DFT results

1. Ge0.75Sn0.25S in Pnma, configurationally random alloy: r2SCAN+rVV10 average volume per atom 22 A^3/atom
2. zinc-blende SiGe in F-43m, vacancy–C complex (V_Si–C_Si), modeled as an ordered alloy: HSE06 (remark: C_Si–v_Si(0) can rearrange into a lower defect; C_Si–v_Si can rearrange into a lower defect; another spin is within 0.1 eV) net magnetic moment of the defect with charge 0 0 μB
3. triclinic Pr3Rb3P4S16 in P-1, N incorporated on the S sublattice, Wyckoff 2i, x = 0.45, y = 0.1, z = 0.38, growth conditions giving the defect its lowest formation energy: r2SCAN+rVV10 with HSE06 band edges (remark: further charges may be stable) E_form (EF at midgap) 1.58 eV
4. indium phosphide, Si–Be complex (Si_In–Be_In): HSE06 net magnetic moment of the defect with charge 0 0 μB